Computed values

Ba1 I1 K1 Rb1 Se3 Y1 in P2_1/m by r2SCAN → compression modulus 25 GPa